Simulation summary

Within harmonic transition-state theory on r2SCAN+rVV10//rev-vdW-DF2, the F-transfer step from adsorbed SiF3 to the Mo(111) surface, SiF3* → SiF2* + F* (remark: the same calculation in rev-vdW-DF2 missed its lab check on barriers) is found to have a log10 of the forward rate constant in s⁻¹ (200 °C) of 6.9, a log10 of the forward rate constant in s⁻¹ (300 °C) of 8.1, a log10 of the forward rate constant in s⁻¹ (400 °C) of 8.9 and a log10 of the backward rate constant in s⁻¹ (300 °C, per site at unit coverages) of 8.5.

A Pt substitutional on Ga in wurtzite GaN in P6_3mc (most stable geometry for each charge state) was studied in r²SCAN (remark: not checked against measurements), where its relaxation volume (charge +1, Fermi level at the valence band top) equals 5.8 Å³, its relaxation volume (charge +1, Fermi level at the conduction band bottom) equals 11.6 Å³, its slope of the formation energy with tensile biaxial strain in the (001) plane (charge +1, Fermi level at the valence band top) equals -188 meV/%, its slope of the formation energy with tensile strain under uniaxial stress along [100] (charge +1, Fermi level at the valence band top, minimum over orientations) equals -86 meV/% and its slope of the formation energy with tensile strain under uniaxial stress along [100] (charge +1, Fermi level at the valence band top, maximum over orientations) equals -52 meV/%.

Within DD-RSH-CAM, Ni in an interstitial position in wurtzite AlN in P6_3mc is found to have a distance from the Ni atom to its nearest neighbour, N (charge +2) of 2.05 Å, a distance from the Ni atom to its nearest neighbour, N (charge +1) of 2.03 Å, a distance from the Ni atom to its nearest neighbour, N (charge 0) of 1.94 Å and a distance from the Ni atom to its nearest neighbour, N (charge -2) of 1.99 Å.

Within HSE06 on r2SCAN geometries, an In atom (neighbours O at 2.13, 2.13, 2.18, 2.21 and 2.21 Å; H at 2.44 Å; nearest metal Zn at 3.13 Å; 1.96 Å from the defect) at an O vacancy holding one H (charge 0; as H on metal; the missing O was bonded to 3 In and 1 Ga; nearest metals Ga at 1.7 Å, In at 2.0 Å, In at 2.3 Å, In at 2.5 Å and Ga at 3.4 Å) in a-InGaZnO4 (remark: not checked against measurements; a learned potential made the glass; this method's Ga and In couplings were 30 to 70% too small in two measured radicals; the isotropic part lacks core polarization; this form is never the stable one in HSE06) is found to have an isotropic ¹¹⁵In hyperfine coupling of 268 MHz, a principal ¹¹⁵In hyperfine value (smallest in size) of 262 MHz, a principal ¹¹⁵In hyperfine value (middle in size) of 263 MHz and a principal ¹¹⁵In hyperfine value (largest in size) of 279 MHz.

gaseous MoOCl⁺ (triplet, cation of: chlorooxomolybdenum) was studied in PBE0-D3(BJ)//ωB97X-D3(BJ) (remark: the singlet is spin-contaminated, so the true gap is probably about twice this), where its electronic energy of the singlet relative to the triplet equals 0.30 eV.

Within PBEsol ΔSCF on r2SCAN+rVV10 geometries, a Cl atom (bonded to 3 Rh of the surface; one of 2 alike) of reacted Cl2 (split into 2 × Cl (on Rh)) on bare Rh(111) (coverage 1.01 per nm²) (remark: other products may be lower) is found to have a core-level Cl 2p3/2 binding energy (from the Fermi level, calibrated to one measured line) of 198.69 eV.

Within DD-RSH-CAM, a Mo substitutional on Ca in cubic CaF2 (remark: this charge state isn't settled) is found to have a distance from the Mo atom to its nearest neighbour, F (charge -3) of 2.64 Å, a displacement of the Mo atom from the lattice site (charge -3) of 0.46 Å, a distance from the Mo atom to its nearest neighbour, F (charge -4) of 2.65 Å and a displacement of the Mo atom from the lattice site (charge -4) of 0.62 Å.

Within scalar-relativistic r2SCAN, an isolated system of one neutral beryllium atom and one neutral molybdenum atom (lowest-energy electronic solution found) is found to have an energy of the next electron configuration found above the lowest (0.1 Å apart) of 0.58 eV, an energy of the next electron configuration found above the lowest (0.125 Å apart) of 0.15 eV, an energy of the next electron configuration found above the lowest (0.15 Å apart) of 0.76 eV, an energy of the next electron configuration found above the lowest (0.2 Å apart) of 0.45 eV, an energy of the next electron configuration found above the lowest (0.3 Å apart) of 0.14 eV and an energy of the next electron configuration found above the lowest (0.35 Å apart) of 0.19 eV.

Within r2SCAN+rVV10, HfCl4 adsorbed on a full inhibitor layer of trimethoxy(propyl)silane (bound by Si(nPr)(OMe)3 + H* → SiC5H13O2* + CH4O; 2.3 per nm²), less one molecule per cell, on hydroxylated m-ZrO2(-111) surface (4.5 bridging OH/nm²) (1.33 nm² supercell) is found to have a shortest distance from the molecule's Cl to the surface's Zr of 2.65 Å, a shortest distance from the molecule's Hf to the surface's O of 2.08 Å, a height of the precursor's Hf above the undisturbed layer's top heavy atom of -3.2 Å and a net Bader charge of the adsorbed molecule of -0.12 e.

Within DD-r2SCAN, an oxygen–silicon divacancy (V_O–V_Si) in alpha-quartz SiO2 in P3_221 (total magnetic moment 1 μB for q = +1 and 0 μB for q = 0) (remark: one charge is never the lowest (negative U); from an extrapolated curve; such barriers missed their lab check, and real ones can be far lower) is found to have a classical capture barrier from the configuration-coordinate curves (hole capture at charge 0) of 0.09 eV.

Within r²SCAN, polar orthorhombic (Pca21) HfO2 with Gd on 6.25% of the cation sites and compensating vacancies on 1.56% of the O sites ((111) film at +1% biaxial strain, one quasi-random Hf30Gd2O63 cell) (remark: not checked against measurements) is found to have a lattice constant a of 5.286 Å, a lattice constant b of 5.072 Å and a lattice constant c of 5.111 Å.

An In atom (bonded to 4 O and 1 H; to 5 O without the defect; 2.21 Å from the defect) at an O vacancy holding one H (charge +1; as H on metal; the missing O was bonded to 1 In, 1 Ga and 2 Zn; nearest metals Zn at 2.0 Å, Zn at 2.0 Å, In at 2.2 Å, Ga at 2.5 Å and Zn at 3.4 Å) in amorphous In-Ga-Zn-O (In:Ga:Zn = 1:1:2) was studied in r²SCAN (remark: such values missed their lab check, which had only other elements; a learned potential made the glass), where its quadrupole coupling C_Q of ¹¹⁵In equals 224 MHz and its field-gradient asymmetry η equals 0.13.

Within r²SCAN, a Ga atom (bonded to 4 O; 3.41 Å from the defect) at an O vacancy (charge 0; the missing O was bonded to 1 In and 3 Zn; nearest metals Zn at 1.5 Å, Zn at 1.7 Å, Zn at 1.8 Å, In at 2.3 Å and Zn at 3.3 Å) in amorphous In-Ga-Zn-O (In:Ga:Zn = 1:1:4) (remark: such values missed their lab check; a learned potential made the glass) is found to have a quadrupole coupling C_Q of ⁷¹Ga of -13.8 MHz and a field-gradient asymmetry η of 0.73.

Within r2SCAN+rVV10, the reaction O-H* + Hf(NMe2)4 → O-Hf(NMe2)3* + HNMe2 (first ligand exchange) on hydroxylated monoclinic HfO2(001) surface with a bridging OH density of 7.6 nm⁻² (1.06 nm² surface cell) is found to have a length of the new Hf-O bond in the product of 2.13 Å.

LiTaO3 in R3c (LiNbO3 prototype, [0001] compression, all other stresses zero) was studied in GGA-PBEsol (remark: past the first instability in r2SCAN), where its true compressive stress (at 26% compressive strain) equals 54.2 GPa, its true compressive stress (at 28% compressive strain) equals 56.5 GPa and its true compressive stress (at 30% compressive strain) equals 58.7 GPa.

the reaction BH2Br(g) + e⁻ → BHBr(g) + H⁻(g) was studied in B2GP-PLYP-D3(BJ)//ωB97X-D3(BJ) (remark: not checked against measurements), where its thermochemical threshold energy at 0 K equals 3.85 eV.

the fragmentation of adsorbed SiI2CH3 into CH3 and SiI2 adspecies on Si-terminated t-WSi2(112) was studied in harmonic transition-state theory on r2SCAN+rVV10//rev-vdW-DF2 (remark: the same calculation in rev-vdW-DF2 missed its lab check on barriers; a pose with a barely broken bond is lower; only an estimate, as no saddle converged), where its log10 of the backward rate constant in s⁻¹ (300 °C, per site at unit coverages) equals -0.1.

Within B2GP-PLYP-D3(BJ)//ωB97X-D3(BJ), the gas-phase dissociative ionization e⁻ + OsOCl4 → OsCl4⁺ + O + 2 e⁻ (remark: not checked against measurements) is found to have a thermochemical threshold energy at 0 K of 13.88 eV.

atomic aluminum adsorbed on the Al-terminated (112) surface of Al4Ca in the I4/mmm structure (most stable termination, unreconstructed) was studied in PBEsol + transition-state theory with r2SCAN vibrations (remark: the same calculation in r2SCAN missed its lab check on pure metals' adatoms), where its log10 of the defect's own diffusion coefficient in cm²/s at 300 °C (along [-110]) equals -6.8, its log10 of the surface mass-transport diffusivity δD in cm³/s at 100 °C (along [-110], stoichiometric crystal) equals -24.4, its log10 of the surface mass-transport diffusivity δD in cm³/s at 300 °C (along [-110], stoichiometric crystal) equals -19.4 and its log10 of the surface mass-transport diffusivity δD in cm³/s at 400 °C (along [-110], stoichiometric crystal) equals -18.0.

the gas-phase ion-pair formation e⁻ + GeCl(OMe) → GeCl⁺ + OCH3⁻ + e⁻ was studied in CCSD(T)//ωB97X-D3(BJ) (remark: not checked against measurements), where its thermochemical threshold energy at 0 K equals 9.83 eV.

gaseous ZrOI⁻ (singlet, anion of: iodooxozirconium) was studied in B2GP-PLYP-D3(BJ)//ωB97X-D3(BJ), where its electronic energy of the triplet relative to the singlet equals 0.13 eV.

Within r²SCAN, HfO2 with the monoclinic P21/c structure, Be acceptors on 3.12% of the cation sublattice, O-site vacancies (1.56%) providing charge compensation (+2% biaxial strain relative to the polar phase's (001) plane, lowest-energy orientation for this phase, one Hf31BeO63 SQS cell) (remark: not checked against measurements) is found to have a mean static permittivity (at fixed strain) of 17.4, a static permittivity normal to the film (at fixed strain, with its long axis in the film's plane and its twofold axis in the film's plane) of 19.4, a mean optical permittivity of 4.47, a lowest principal static permittivity (at fixed strain) of 14.7, a middle principal static permittivity (at fixed strain) of 18.1 and a highest principal static permittivity (at fixed strain) of 19.5.

Within HSE06 on r2SCAN geometries, a Zn atom (bonded to 4 O; 3.62 Å from the defect) at an O vacancy holding two H (charge 0; as two H on metals; the missing O was bonded to 1 In and 2 Zn; nearest metals Zn at 2.2 Å, In at 2.2 Å, Zn at 2.4 Å, In at 2.9 Å and Zn at 3.2 Å) in amorphous In-Ga-Zn-O (In:Ga:Zn = 2:1:3) (remark: such values missed their lab check; a learned potential made the glass) is found to have a quadrupole coupling C_Q of ⁶⁷Zn of 20.5 MHz.

Within GGA-PBEsol, a monovacancy in fcc Ni (in the lowest-energy configuration along its migration path) is found to have a change in the total moment from the defect of -0.4 μB.

The reaction [C4H7O2]* + Mo(CO)6 → [C4H7O2]Mo(CO)5* + CO at a full inhibitor layer of butanoic acid (bound by nPrCOOH + OH* → C4H7O2* + H2O; 4.5 per nm²), less one molecule per cell, on a-Al2O3 with a surface OH coverage of 7.2 per nm² (1.11 nm² supercell) was studied in r2SCAN+rVV10 (remark: an unconfirmed saddle; one patch of a glass that a learned potential made; the reference layer relaxed to a lower form; the slab has a lower form), where its reacting Mo-O distance at the transition state equals 2.70 Å and its reacting Mo-C distance at the transition state equals 2.73 Å.

Within HSE06 on r2SCAN geometries, an In atom (bonded to 5 O; 2.50 Å from the defect) at an O vacancy holding two H (charge +2; as one H on metal and a hydroxyl; the missing O was bonded to 1 In and 3 Zn; nearest metals Zn at 1.9 Å, Zn at 1.9 Å, In at 2.4 Å, Zn at 2.5 Å and Zn at 3.0 Å) in amorphous In-Zn oxide (In:Zn = 1:3) (remark: such values missed their lab check, which had only other elements; a learned potential made the glass) is found to have a quadrupole coupling C_Q of ¹¹⁵In of 274 MHz.

Within GGA-PBEsol, TiO2 (anatase) ((001) film clamped to the lattice of SrVO3, space group I41/amd, the ideal anatase cell's axes a ≤ b, single domain at 0 K and fixed strain) (remark: the same calculation in r2SCAN+rVV10 missed its lab check) is found to have a permittivity between fields of ±1 MV/cm (normal to the film) of 29.1, a polarization induced by 1 MV/cm (normal to the film) of 2.48 μC/cm² and an energy density stored at 1 MV/cm (normal to the film) of 1.24 J/cm³.

Within B2GP-PLYP-D3(BJ)//ωB97X-D3(BJ), gaseous NiI(NH2) (name: amidoiodonickel) (remark: not checked against measurements; a ground state's spin is unsure) is found to have an adiabatic ionization energy (the cation is rearranged) of 8.60 eV.

gaseous TaBr2⁻ (triplet, anion of: tantalum dibromide) was studied in ωB97X-D3(BJ) (remark: a ground state's spin is unsure), where its zero-point energy equals 0.033 eV.

Within DD-RSH-CAM, interstitial Ag in InAl7N8 in Cm (an ordered alloy) (remark: a lower state may be missing; less sure for a partly filled d or f shell; this method missed its lab check) is found to have a transition level above valence band (+2/+1) of 0.79 eV, a transition level below conduction band (+2/+1) of 4.43 eV, a transition level above valence band (+1/-1) of 5.04 eV and a transition level below conduction band (+1/-1) of 0.18 eV.

Within r2SCAN+rVV10, the TaC(100)-supported Cu_3 cluster (bare support) (adsorption only, no surface reaction) (remark: this method missed its lab check) is found to have an energy of the heaped or upright form less the flat-lying form of 0.63 eV.

Within transition-state theory on rev-vdW-DF2//r2SCAN+rVV10, Hf(NO3)4 adsorbed on a-Ta2O5 with a surface OH coverage of 4.7 per nm² (1.27 nm² supercell) (remark: not checked against measurements; one patch of a glass that a learned potential made; the slab has a lower form) is found to have a Arrhenius activation energy of molecular desorption (250 °C) of 1.91 eV, a log10 of the rate constant of molecular desorption in s⁻¹ (150 °C) of -2.4, a log10 of the rate constant of molecular desorption in s⁻¹ (250 °C) of 2.0, a log10 of the rate constant of molecular desorption in s⁻¹ (350 °C) of 5.0 and a log10 of the rate constant of molecular desorption in s⁻¹ (450 °C) of 7.1.